Calculated properties

| Formula | System | Theory | Remark | Electron affinity E_vac − EC (bulk EC, avg. of both faces) [eV] |
|---|---|---|---|---|
| unsupported (1̄01) nanosheet comprising 8 cationic layers of m-ZrO₂ (P21/c) | HCl adsorbed on both faces, 1 per 35 Å² on each | r2SCAN+rVV10 | not checked against measurements; sensitive to the arrangement of H; the k-mesh can miss a band edge | 4.01 |
| a free-standing (110) film of 6 cation layers cut from tetragonal (P42/nmc) Hf0.5Zr0.5O2 | indexed on a 3.6 × 3.6 × 5.2 Å cell, Hf and Zr in alternate planes, with 1 NH3 taken up on each face per 26 Å² cell | one-shot HSE06 on r2SCAN+rVV10 orbitals and geometries | not checked against measurements; it may have no barrier to the lower form; sensitive to the arrangement of H; only metastable; the k-mesh can miss a band edge | 1.39 |
| freestanding HfO₂ membrane with (101) faces and 5 cation layers, derived from the tetragonal P42/nmc polymorph | indexed using lattice parameters 3.6, 3.6 and 5.2 Å, applied biaxial strain of +1.5%, nothing adsorbed | one-shot HSE06 on r2SCAN+rVV10 orbitals and geometries | not checked against measurements; it may have no barrier to the lower form; only metastable; the k-mesh can miss a band edge | 2.08 |